DFT results

Calculations on a (100)-oriented surface of Ba2SnBi2 (P4/mbm) (8.4 Å slab) with DFT-r2SCAN yield a mean distance to the nearest neighbour of 3.280 Å, a distance between the film's outermost nuclei of 6.753 Å and a shortest distance between two atoms of 3.018 Å. Calculations on a (001)-oriented surface of FeCo2 (C2/m) (15.8 Å slab) with DFT-PBEsol yield a mean distance to the nearest neighbour of 2.359 Å, a distance between the film's outermost nuclei of 14.89 Å and a shortest distance between two atoms of 2.284 Å. Calculations on the (100) surface of SrYSe2F (P4/nmm) (10.1 Å film) with DFT-PBEsol yield a mean distance to the nearest neighbour of 2.567 Å, a distance between the film's outermost nuclei of 8.702 Å and a shortest distance between two atoms of 2.316 Å. Calculations on a (010)-oriented surface of ScZnSn (Pnma) (8.6 Å slab) with DFT-r2SCAN yield a mean distance to the nearest neighbour of 2.786 Å, a distance between the film's outermost nuclei of 7.119 Å and a shortest distance between two atoms of 2.613 Å.